r²SCAN gives Ag3In [I4/mmm, #139] a formation energy per atom of 0.0 eV atom⁻¹.
r2SCAN+rVV10 predicts that Mg3AlB8 [P6/mmm] has a formation energy per atom of -0.2 eV atom⁻¹.
SG4 predicts that H2NNa [P21/m, #11] has a theoretical Eg of 2.0 eV.
r²SCAN predicts that CInSc2 [R3m, #160] has an electronic DOS in a window of about ±0.2 eV centered on the Fermi energy of 0.421 states/eV per atom and an avg. Fermi velocity vF of 3.798 10⁵ m/s.
GGA-PBEsol predicts that AlB4N5 [Imm2, #44] (-1% isotropic strain within the (001) plane) has a strain energy per atom of 2.992 meV/atom and an average in-plane stress (σxx + σyy)/2 (tensile > 0) of -6.956 GPa.
MACE-MPA-0 (machine-learned potential) predicts that Cs2O5SSe [P1, #1] has a formation energy per atom of -1.6 eV atom⁻¹.
LDA (VWN) gives L10 MnPd [P4/mmm, #123] a magnetic moment of 0.0 Bohr magnetons per atom.
Measurements on GaMn3 (I4/mmm) find a saturation moment per atom of 0.1 μB (D0_22). DFT-LDA predicts that D022-GaMn3 [I4/mmm, #139] has a magnetic moment of 0.5 Bohr magnetons per atom.
r2SCAN+D4 gives Al2AsGa3P4 [R3m, #160] a CBM effective mass of 0.35 m₀.
GGA-PBEsol gives Cs3RbTe2 [P-4m2, #115] a θD from elastic constants of 96.34 K.
r²SCAN gives Ga3In3N8Sc2 [P3m1, #156] (remark: without LO-TO splitting) a highest optical phonon frequency at Γ of 707 cm^-1.
r²SCAN gives Al2GaIn5O12 [P1, #1] (+3% isotropic strain within the (100) plane) an atomic volume of 12 Å^3/atom.
MACE-MPA-0 (machine-learned potential) gives Mn3Fe2NiAl6 [Cmmm] a formation energy per atom of -0.4 eV atom⁻¹.
r²SCAN gives MgCdPbZnSe4 [I-4] (remark: without LO-TO splitting) a highest optical phonon frequency at Γ of 266 cm^-1.
TM predicts that Sr2CaPt3Si6 [C2/m] has an atomic volume of 20 Å^3/atom.
DFT-LDA predicts that V4Cr [R-3m] (+2.25% shear strain between [11-20] and [0001]) has an electronic DOS in a window of about ±0.2 eV centered on the Fermi energy of 1.394 states/eV per atom, a strain energy per atom of 1.612 meV/atom and a shear stress τ of 1.793 GPa.